First-principles data

* O (CN = 4) neighboring Nb and Si (HfO2 host, Δμ(O) = −3 eV): HSE06 hybrid DFT thermal trap depth of the first electron 1.82 eV, vertical trap depth of the first electron 2.70 eV, U_eff 0.621 eV, EB 0.139 eV